solid AlF3 (space group R-3c), etch reaction AlF3(s) + 3 HCl(g) → AlCl3(g) + 3 HF(g) by r²SCAN+rVV10 -> net reaction energy per atom removed 4.10 eV